Computed values

When the (130) surface of Al<sub>2</sub>Mg<sub>2</sub>BaN<sub>4</sub> (P4/m) is calculated with r2SCAN, the surface energy γ is 1.30 J m⁻².